Simulation summary

tetragonal Cu6NbVSe8 in P-42m by DFT (r2SCAN) => pressure derivative of the band gap 15.3 meV/GPa, calculated dE_g/d ln V -0.59 eV, K 38.9 GPa
monoclinic Cs2Sc2ZrS6 in C2/m by r2SCAN+rVV10 => pressure derivative of the band gap -49.2 meV/GPa, calculated dE_g/d ln V 2.16 eV, calculated change in the smallest direct energy gap per unit volumetric strain 0.46 eV, K 43.9 GPa
triclinic Mn3Sb4(N2H4)2(OH)2S8 in P-1 by r2SCAN+rVV10 => pressure derivative of the band gap -158 meV/GPa, calculated dE_g/d ln V 4.59 eV, calculated change in the smallest direct energy gap per unit volumetric strain 4.28 eV, d ln M/d ln V 0.04, K 29.0 GPa
monoclinic Ba2CaWO6 in C2/m by DFT (r2SCAN) => pressure derivative of the band gap 13.2 meV/GPa, calculated dE_g/d ln V -1.63 eV, calculated change in the smallest direct energy gap per unit volumetric strain -1.74 eV, K 124 GPa
tetragonal Sr11(CN2)2N6 in P4_2/mnm by DFT (r2SCAN) => pressure derivative of the band gap 18.8 meV/GPa, calculated dE_g/d ln V -1.13 eV, calculated change in the smallest direct energy gap per unit volumetric strain -1.13 eV, K 59.9 GPa
SrCaTe2 in P63/mmc by r2SCAN+rVV10 => pressure derivative of the band gap -58.3 meV/GPa, calculated dE_g/d ln V 2.23 eV, calculated change in the smallest direct energy gap per unit volumetric strain 1.01 eV, K 38.1 GPa
Eu3As2S8 in R-3c by r2SCAN+rVV10 => pressure derivative of the band gap -17.6 meV/GPa, calculated dE_g/d ln V 0.58 eV, calculated change in the smallest direct energy gap per unit volumetric strain 0.55 eV, d ln M/d ln V 0.04, K 32.7 GPa
tetragonal CaBi2F8 in I4/mmm by DFT (r2SCAN) => pressure derivative of the band gap 10.2 meV/GPa, calculated dE_g/d ln V -0.67 eV, calculated change in the smallest direct energy gap per unit volumetric strain -1.69 eV, K 66.3 GPa
rhombohedral SnGeO3 in R-3 by DFT (r2SCAN) => pressure derivative of the band gap -37.4 meV/GPa, calculated dE_g/d ln V 1.12 eV, calculated change in the smallest direct energy gap per unit volumetric strain 0.80 eV, K 30.0 GPa
trigonal ZnSnTeO6 in P-31c by DFT (r2SCAN) => pressure derivative of the band gap 43.5 meV/GPa, calculated dE_g/d ln V -8.30 eV, calculated change in the smallest direct energy gap per unit volumetric strain -8.30 eV, K 191 GPa
Bi2(SO4)(TeO3)2 in C2/c by DFT (r2SCAN) => pressure derivative of the band gap -28.6 meV/GPa, calculated dE_g/d ln V 1.09 eV, K 38.2 GPa
monoclinic K2LiBP2O8 in P2_1/c by DFT (r2SCAN) => pressure derivative of the band gap 105 meV/GPa, calculated dE_g/d ln V -5.49 eV, calculated change in the smallest direct energy gap per unit volumetric strain -5.35 eV, K 52.2 GPa
monoclinic Tl(HF)2(AsF6)F2 in P2_1/c by r2SCAN+rVV10 => pressure derivative of the band gap 59.0 meV/GPa, calculated dE_g/d ln V -1.43 eV, calculated change in the smallest direct energy gap per unit volumetric strain -1.43 eV, K 24.3 GPa
orthorhombic BaCuCrS3 in Cmcm by DFT (r2SCAN) => pressure derivative of the band gap 28.3 meV/GPa, calculated dE_g/d ln V -1.93 eV, calculated change in the smallest direct energy gap per unit volumetric strain -1.66 eV, d ln M/d ln V 0.43, K 68.2 GPa
monoclinic ordered BaSr1.5Ca0.5MgSi2O8 in Pm by DFT (r2SCAN) => pressure derivative of the band gap 61.4 meV/GPa, calculated dE_g/d ln V -6.80 eV, K 111 GPa
cubic Ba4SiAs4 in P-43n by r2SCAN+rVV10 => pressure derivative of the band gap -22.6 meV/GPa, calculated dE_g/d ln V 0.95 eV, calculated change in the smallest direct energy gap per unit volumetric strain 0.72 eV, K 41.8 GPa
hexagonal ordered Ba1.5Sr1.5BiN in P6_3/mmc by r2SCAN+rVV10 => pressure derivative of the band gap -43.5 meV/GPa, calculated dE_g/d ln V 1.70 eV, calculated change in the smallest direct energy gap per unit volumetric strain 1.70 eV, K 39.2 GPa
tetragonal BaYCuFeO5 in P4mm by r2SCAN+U => pressure derivative of the band gap 4.5 meV/GPa, calculated dE_g/d ln V -0.47 eV, d ln M/d ln V 0.12, K 105 GPa
Cs4KLiFe2F12 in R-3m by r2SCAN+U => pressure derivative of the band gap -7.6 meV/GPa, calculated dE_g/d ln V 0.27 eV, calculated change in the smallest direct energy gap per unit volumetric strain 0.27 eV, d ln M/d ln V 0.00, K 34.8 GPa
monoclinic C4H4N2S2 in P2_1/c by r2SCAN+rVV10 => pressure derivative of the band gap -135 meV/GPa, calculated dE_g/d ln V 1.73 eV, calculated change in the smallest direct energy gap per unit volumetric strain 1.38 eV, K 12.9 GPa
orthorhombic BiIrS in Pca2_1 by DFT (r2SCAN) => pressure derivative of the band gap -6.7 meV/GPa, calculated dE_g/d ln V 0.93 eV, calculated change in the smallest direct energy gap per unit volumetric strain 0.04 eV, K 139 GPa
Mg4Zn3Sb2O12 in C2/c by DFT (r2SCAN) => pressure derivative of the band gap 25.1 meV/GPa, calculated dE_g/d ln V -3.64 eV, calculated change in the smallest direct energy gap per unit volumetric strain -3.60 eV, K 145 GPa
trigonal NiCoSnF6 in P312 by r2SCAN+U => pressure derivative of the band gap -79.9 meV/GPa, calculated dE_g/d ln V 6.11 eV, calculated change in the smallest direct energy gap per unit volumetric strain 6.12 eV, d ln M/d ln V 0.00, K 76.5 GPa
GdRuO3 in Pnma by DFT (r2SCAN) => pressure derivative of the band gap -7.1 meV/GPa, calculated dE_g/d ln V 1.41 eV, calculated change in the smallest direct energy gap per unit volumetric strain 1.37 eV, d ln M/d ln V 0.09, K 197 GPa
trigonal MgAl2O4 in P3m1 by DFT (r2SCAN) => pressure derivative of the band gap 43.3 meV/GPa, calculated dE_g/d ln V -8.64 eV, calculated change in the smallest direct energy gap per unit volumetric strain -8.63 eV, K 199 GPa [lab value: MgAl2O4 (spinel, Fd-3m): bulk modulus 196 GPa (from measured single-crystal elastic constants)]
cubic PtGeS in P2_13 by DFT (r2SCAN) => pressure derivative of the band gap 15.2 meV/GPa, calculated dE_g/d ln V -2.23 eV, calculated change in the smallest direct energy gap per unit volumetric strain -1.94 eV, K 147 GPa
orthorhombic PbBeF4 in Pnma by r2SCAN+rVV10 => pressure derivative of the band gap -33.6 meV/GPa, calculated dE_g/d ln V 0.75 eV, calculated change in the smallest direct energy gap per unit volumetric strain 0.75 eV, K 22.3 GPa
rhombohedral Ag3AsSe3 in R3c by DFT (r2SCAN) => pressure derivative of the band gap -84.9 meV/GPa, calculated dE_g/d ln V 2.31 eV, calculated change in the smallest direct energy gap per unit volumetric strain 1.32 eV, K 27.2 GPa
rhombohedral TlTbSe2 in R-3m by r2SCAN+rVV10 (remark: 4f levels left out) => pressure derivative of the band gap -111 meV/GPa, calculated dE_g/d ln V 5.13 eV, calculated change in the smallest direct energy gap per unit volumetric strain 1.15 eV, K 46.1 GPa
orthorhombic Ba2SiO4 in Pnma by DFT (r2SCAN) => pressure derivative of the band gap 39.9 meV/GPa, calculated dE_g/d ln V -3.16 eV, calculated change in the smallest direct energy gap per unit volumetric strain -3.19 eV, K 79.1 GPa
monoclinic ZnAs2 by DFT (r2SCAN) => pressure derivative of the band gap 21.4 meV/GPa, calculated dE_g/d ln V -1.29 eV, calculated change in the smallest direct energy gap per unit volumetric strain -1.29 eV, K 60.3 GPa [lab value: bulk modulus 56 GPa]
RbLu(SO4)2 in P2/c by DFT (r2SCAN) => pressure derivative of the band gap 129 meV/GPa, calculated dE_g/d ln V -4.37 eV, calculated change in the smallest direct energy gap per unit volumetric strain -4.31 eV, K 34.0 GPa